DFT results

Ca2LaSiN (space group P4/mmm) was studied in HSE, where its calculated band gap equals 0.0 eV. CuMg30VO32 (space group Pmmm) was studied in HSE, where its calculated band gap equals 2.1 eV. Within r²SCAN, Zr2PdZn2 (space group C2/m) is found to have a calculated band gap of 0.0 eV. Within HSE, C14H9BrO3S (space group P21) is found to have a calculated band gap of 2.8 eV. Within HSE, KGdAuSe3 (space group Cmcm) is found to have a calculated band gap of 0.0 eV. Ni6InSb (space group Pmm2) was studied in HSE, where its calculated band gap equals 0.0 eV. SrNiSn2Ge (space group I4mm) was studied in HSE, where its calculated band gap equals 0.0 eV. Within HSE, KTb2CuS4 (space group Cmcm) (remark: 4f levels left out) is found to have a calculated band gap of 1.9 eV.